DFT results

compound & space group & case & method & remark & result & observed \\
\hline
2H-MoS2 & P63/mmc & C on Mo's site & r²SCAN+rVV10 with HSE06 band edges & a charge may not be stable & transition level ε(−/2−) measured from the VBM 1.18 eV; transition level ε(−/2−) measured down from the CBM 0.30 eV & - \\
α-quartz SiO2 & P3221 & Sn on Si's site next to a vacancy of O, net spin 0 μB at charge 0 and 1 μB at charge -1 & r2SCAN meta-GGA & this method missed its lab check & transition level ε(0/−) measured from the VBM 5.45 eV; transition level ε(0/−) measured down from the CBM 1.16 eV & - \\
Te on W's site in free-standing monolayer 2H-WTe2 & - & - & r²SCAN+rVV10 + SOC & such values missed their lab check & transition level ε(−/2−) measured from the VBM 1.10 eV; transition level ε(−/2−) measured down from the CBM -0.25 eV; charge-state transition energy E(-1/-2) on the absolute vacuum scale -3.49 eV & - \\
N on O's site in amorphous In-Ga-Zn oxide (In:Ga:Zn = 5:1:3) & - & at an O site originally bonded to Ga at 1.79 Å, Zn at 1.88 Å, In at 2.10 Å & HSE06 hybrid DFT & a learned potential made the glass; not checked against measurements, and a related check on crystals missed; one site in one model & transition level ε(+/−) measured from the VBM 2.12 eV & - \\
ordered Hf$_{0.5}$Zr$_{0.5}$O$_2$ & P2$_1$ & As$_\text{O}$ center, an ordered alloy, on the 2a site with 2 Zr + 1 Hf + 1 O neighbours at a mean 2.21 Å & G0W0@r²SCAN + r²SCAN relaxation energies & a charge may not be stable; the host's gap may be too narrow; not converged with the cell's size; not checked against measurements & transition level ε(+/0) measured from the VBM 3.31 eV; transition level ε(0/−) measured from the VBM 3.38 eV & - \\
alpha-Al2O3 & R-3c & interstitial Rh, net spin 0 μB at charge -1 and 1 μB at charge -2 & DD-r²SCAN & the same atoms are lower as another defect & transition level ε(−/2−) measured from the VBM 8.82 eV; transition level ε(−/2−) measured down from the CBM 1.33 eV & - \\
alpha-gallia & R$\bar{3}$c & Pd$_\text{Ga}$ center & G0W0@r²SCAN + r²SCAN relaxation energies & less sure for a partly filled d or f shell; the host's gap may be too narrow; not converged with the cell's size; not checked against measurements & transition level ε(+/0) measured from the VBM 3.01 eV & - \\
zinc blende Ge$_{0.5}$Si$_{0.5}$ & - & Na$_\text{Ge}$ center & G0W0@r²SCAN + r²SCAN relaxation energies & not converged with the cell's size; not checked against measurements & transition level ε(−/2−) measured from the VBM 0.87 eV & - \\
sinoite (disilicon dinitride oxide) & - & (H$_\text{i}$ + H$_\text{i}$) complex, in its lowest form at each charge & HSE06 hybrid DFT & the pair may not be bound; not checked against measurements & transition level ε(2+/0) measured from the VBM 1.74 eV; ∂(ε(+2/0) − E$_{VBM}$)/∂P 31 meV/GPa; pressure coefficient of the (+2/0) transition level relative to the conduction band, as depth below the CBM 27 meV/GPa & - \\
beta-yttrium trifluoride & - & Ge$_\text{Y}$ center & HSE06 hybrid DFT & the carriers may be the host's own; a charge may not be stable; the host's gap may be too narrow; this method missed its lab check & transition level ε(2−/3−) measured from the VBM 9.39 eV; transition level ε(2−/3−) measured down from the CBM 0.87 eV & - \\
polar orthorhombic hafnium dioxide & Pca2$_1$ & H$_\text{i}$ center, net spin 0 μB at charge +1 and 1 μB at charge 0 & DD-r²SCAN & one charge is never the lowest (negative U) & transition level ε(+/0) measured from the VBM 5.93 eV; transition level ε(+/0) measured down from the CBM 0.95 eV & - \\
In3AlAs4 & P-43m & C on In's site, an ordered alloy & DD-RSH-CAM & spin-orbit coupling matters here, and is left out; this method missed its lab check & transition level ε(+/0) measured from the VBM 1.10 eV; transition level ε(+/0) measured down from the CBM 0.05 eV & - \\
diamond cubic elemental silicon & Fd$\bar{3}$m & Pd$_\text{Si}$ center & G0W0@r²SCAN + r²SCAN relaxation energies & less sure for a partly filled d or f shell; not converged with the cell's size; not checked against measurements & transition level ε(0/−) measured from the VBM 0.96 eV & Si (Fd-3m): defect level above the valence band 0.34 eV (for Pd, acceptor, deep level) \\
C_Se in free-standing monolayer Janus 2H-WSSe & - & - & dielectric-dependent range-separated hybrid r²SCAN & such values missed their lab check & transition level ε(0/−) measured from the VBM 1.59 eV; transition level ε(0/−) measured down from the CBM 1.18 eV; charge-state transition energy E(0/-1) on the absolute vacuum scale -4.53 eV; transition level ε(−/2−) measured from the VBM 2.94 eV; transition level ε(−/2−) measured down from the CBM -0.18 eV; charge-state transition energy E(-1/-2) on the absolute vacuum scale -3.17 eV & - \\
magnesia (MgO) & Fm$\bar{3}$m & Sc$_\text{Mg}$ center & DD-RSH-CAM & less sure for a partly filled d or f shell; the host's gap may be too wide; this method missed its lab check & transition level ε(+/0) measured from the VBM 7.72 eV; transition level ε(+/0) measured down from the CBM 0.81 eV & - \\
a vacancy of Cl in free-standing monolayer BiOCl & - & - & r²SCAN+rVV10 + SOC & such values missed their lab check & transition level ε(−/2−) measured from the VBM 3.30 eV; transition level ε(−/2−) measured down from the CBM -0.46 eV; charge-state transition energy E(-1/-2) on the absolute vacuum scale -4.43 eV; transition level ε(+/−) measured from the VBM 2.67 eV; transition level ε(+/−) measured down from the CBM 0.17 eV; charge-state transition energy E(+1/-1) on the absolute vacuum scale -5.06 eV & - \\
C & Fd-3m & Ir on C's site & G0W0@r²SCAN + r²SCAN relaxation energies & spin-orbit coupling matters here, and is left out; less sure for a partly filled d or f shell; the host's gap may be too narrow; not converged with the cell's size; not checked against measurements & transition level ε(+/0) measured from the VBM 3.45 eV; transition level ε(0/−) measured from the VBM 4.68 eV & - \\
rutile SnO2 & P42/mnm & Cl on O's site & HSE06 + a hydrogenic model with r²SCAN's band mass & the host's gap may be too narrow; this method missed its lab check & transition level ε(+/0) measured from the VBM 2.84 eV; transition level ε(+/0) measured down from the CBM 0.03 eV & SnO2 (rutile, P42/mnm): defect level below the conduction band 0.12 eV (for Cl, donor) \\
Sn_Se in free-standing monolayer 1T-SnSe$_2$ & - & - & HSE06 hybrid DFT & such values missed their lab check & transition level ε(+/0) measured from the VBM 0.80 eV; transition level ε(+/0) measured down from the CBM 0.73 eV; charge-state transition energy E(+1/0) on the absolute vacuum scale -5.78 eV; transition level ε(0/−) measured from the VBM 1.78 eV; transition level ε(0/−) measured down from the CBM -0.26 eV; charge-state transition energy E(0/-1) on the absolute vacuum scale -4.80 eV & - \\
hexagonal molybdenum(IV) telluride & - & Si$_\text{Mo}$ center & G0W0@r²SCAN + r²SCAN+rVV10 relaxation energies & a charge may not be stable; not converged with the cell's size; not checked against measurements & transition level ε(−/2−) measured from the VBM 0.98 eV & - \\
rutile magnesium difluoride & - & Cu$_\text{i}$ center & DD-RSH-CAM & a lower state may be missing; less sure for a partly filled d or f shell; the carriers may be the host's own; a charge may not be stable; the host's gap may be too wide; this method missed its lab check & transition level ε(3+/2+) measured from the VBM 3.18 eV; transition level ε(3+/2+) measured down from the CBM 11.03 eV & - \\
magnesium aluminum oxide spinel & Fd$\bar{3}$m & Cl$_\text{i}$ center & r²SCAN with HSE06 band edges & a lower state may be missing; not converged with the cell's size; the host's gap may be too narrow; the carriers probably lie mostly on the host's atoms; the guest may have taken a host atom's site & transition level ε(+/0) measured from the VBM 3.49 eV; transition level ε(+/0) measured down from the CBM 3.69 eV; transition level ε(0/−) measured from the VBM 3.80 eV; transition level ε(0/−) measured down from the CBM 3.38 eV & - \\
CuAu-I ordered In$_{0.5}$Ga$_{0.5}$As & - & v$_\text{Ga}$ center, net spin 0 μB at charge -1 and 1 μB at charge -2 & DD-r²SCAN & the spin is unsure; may be a broken-symmetry spin state & transition level ε(−/2−) measured from the VBM 0.38 eV; transition level ε(−/2−) measured down from the CBM 0.27 eV & - \\
zirconium oxide (ZrO$_2$) & P4$_2$/nmc & Na$_\text{Zr}$ center & r²SCAN with HSE06 band edges & a charge may not be stable; the host's gap may be too narrow; the carriers probably lie mostly on the host's atoms & transition level ε(−/3−) measured from the VBM 1.50 eV; transition level ε(−/3−) measured down from the CBM 4.20 eV & - \\
C-type yttrium(III) oxide & - & P$_\text{O}$ center & HSE06 hybrid DFT & the host's gap may be too narrow; not checked against measurements & transition level ε(+/−) measured from the VBM 3.47 eV; transition level ε(+/−) measured down from the CBM 2.19 eV & - \\
GaAl7N8 & Cm & Zn on Al's site, an ordered alloy, on the 2a site with 4 N neighbours at a mean 1.90 Å & r²SCAN with HSE06 band edges + a polaron self-interaction correction & may be too deep; the host's gap may be too narrow; this method missed its lab check & transition level ε(0/−) measured from the VBM 1.20 eV; transition level ε(0/−) measured down from the CBM 4.03 eV & - \\
anatase titania & I4$_1$/amd & W$_\text{i}$ center & G0W0@r²SCAN + r²SCAN relaxation energies & a lower state may be missing; spin-orbit coupling matters here, and is left out; less sure for a partly filled d or f shell; an unsure finite-size correction; a charge may not be stable; the host's gap is unsure; not converged with the cell's size; not checked against measurements & transition level ε(6+/5+) measured from the VBM 2.51 eV; transition level ε(5+/4+) measured from the VBM 2.39 eV & - \\
beta-trisilicon tetranitride & P6$_3$/m & Mg$_\text{Si}$ center & DD-RSH-CAM & not converged with the cell's size & transition level ε(0/−) measured from the VBM 1.26 eV; transition level ε(0/−) measured down from the CBM 5.62 eV & - \\
ordered Ge$_{0.25}$Si$_{0.75}$ & P$\bar{4}$m2 & Mn$_\text{Si}$ center, an ordered alloy, on the 2g site with 2 Si + 2 Ge neighbours at a mean 2.38 Å & DD-RSH-CAM & less sure for a partly filled d or f shell; a charge may not be stable; this method missed its lab check & transition level ε(+/0) measured from the VBM 0.11 eV; transition level ε(+/0) measured down from the CBM 0.78 eV & - \\
B-niobia & - & C$_\text{i}$ center & HSE06 hybrid DFT & a lower state may be missing; the host's gap is unsure; this method missed its lab check & transition level ε(4+/3+) measured from the VBM 3.40 eV; transition level ε(4+/3+) measured down from the CBM 0.77 eV; transition level ε(3+/0) measured from the VBM 3.63 eV; transition level ε(3+/0) measured down from the CBM 0.54 eV & - \\
wurtzite GaN & P63mc & Li on Ga's site next to O on N's site, in its lowest form at each charge & HSE06 hybrid DFT & not checked against measurements & transition level ε(+/0) measured from the VBM 0.18 eV; ∂(ε(+1/0) − E$_{VBM}$)/∂P -10 meV/GPa; pressure coefficient of the (+1/0) transition level relative to the conduction band, as depth below the CBM 48 meV/GPa & - \\
3C-SiC & F-43m & Y on C's site & DD-RSH-CAM & a charge may not be stable; this method missed its lab check & transition level ε(2+/+) measured from the VBM 1.76 eV; transition level ε(2+/+) measured down from the CBM 0.68 eV; transition level ε(+/0) measured from the VBM 1.92 eV; transition level ε(+/0) measured down from the CBM 0.52 eV & - \\